Crystal & Space group & System & Functional & Remark & EA [eV] & experiment \\
\hline
Bi3SbSe6 & - & neutral Se vacancy (site 3 of 6) in a sheet, 20-atom cell & PBE & - & 4.72 & - \\
ferroelectric orthorhombic HfO$_{2}$ & - & (100) surface plane, 7.9 Å thick & PW91 & - & 3.05 & HfO2 (phase not stated): electron affinity = 2.7 eV \\
AgNO2 & Imm2 & sheet, 1 layer & PBE+D3(BJ) & - & 5.04 & - \\
Ge1 N4 Si2 & P2$_{1}$/m & (010) surface plane, 7.4 Å thick & PBE & - & 4.79 & - \\
Na3PSe4 & P-421c & (100) surface, 14.7 Å film & PBE & - & 4.02 & - \\
Br2 Cl2 Pd1 Pt1 & - & 2D slab & PBEsol & doubtful & 4.84 & - \\
2H-SnS$_{2}$ & P$\bar{3}$m1 & 2D slab, 1 layer thick & r2SCAN+D3(BJ) & - & 5.18 & SnS2 (P-3m1): electron affinity = 4.2 eV \\
Al1 B2 P2 Sb1 & P3m1 & (11$\bar{2}$0) surface plane, 3.6 Å thick & rSCAN & - & 4.10 & - \\
2H-PbI$_{2}$ & - & 2D slab, 2-layer stack & PBE0@PBE & - & 3.33 & - \\
ordered InSe$_{0.5}$S$_{0.5}$ & P$\bar{3}$m1 & 2D slab, 1 layer thick & PBEsol+D3 & doubtful & 4.41 & - \\
alpha-Ga$_{2}$O$_{3}$ & R$\bar{3}$c & (0001) surface plane, 9.1 Å thick & PBE+D3(BJ) & - & 4.21 & Ga2O3 (C2/m): electron affinity = 4 eV (approximate) \\
F2 H1 Na3 & C2/m & (001) surface plane, 12.7 Å thick & HSE06@PBE & - & 0.73 & - \\
ordered Sn$_{0.5}$Ge$_{0.25}$Si$_{0.25}$ & R3m & (11$\bar{2}$0) surface plane, d$_{slab}$ = 8.5 Å, hydrogen termination & PW91 & - & 3.83 & - \\
ordered AlP$_{0.25}$As$_{0.75}$ & Cm & (010) surface plane, 9.9 Å thick & LDA & - & 4.08 & - \\
Bi2 In1 S6 Sb1 & Cm & 2D slab, 2-layer stack & PBE+D3 & doubtful & 5.38 & - \\
HgZnSe2 & P3m1 & (11-20) surface, 4.1 Å film & r2SCAN & - & 3.75 & - \\
Pb1 S1 Sn1 Te1 & R3m & (11$\bar{2}$0) surface plane, 11.0 Å thick & r2SCAN & - & 3.85 & - \\
ordered Sc$_{0.8}$In$_{0.2}$N & I4/m & (001) surface plane, 6.8 Å thick & PBE & - & 2.71 & - \\
ordered W$_{0.5}$Mo$_{0.5}$O$_{3}$ & Pm & 2D slab, 1 layer thick & PBE0@PBE & doubtful & 6.76 & - \\
ordered Ga$_{0.25}$In$_{0.75}$As & R3m & (11$\bar{2}$0) surface plane, 6.5 Å thick & HSE06+D3(BJ)-ATM & - & 4.28 & - \\
Al2 As3 Ga3 P2 & Imm2 & (100) surface plane, 8.0 Å thick & HSE06@PBE & doubtful: the k-points may have missed a band edge, or a crossing of bands & 3.82 & - \\
rutile TiO$_{2}$ & P4$_{2}$/mnm & (100) surface plane, 9.2 Å thick & HSEsol & - & 4.86 & TiO2 (rutile, P42/mnm): electron affinity = 4 eV \\
As1 In3 P1 Sb1 & Cm & (010) surface plane, 8.9 Å thick & r2SCAN & - & 3.83 & - \\
karrooite (MgTi$_{2}$O$_{5}$) & Cmcm & (001) surface plane, 15.0 Å thick & PBE & - & 3.83 & - \\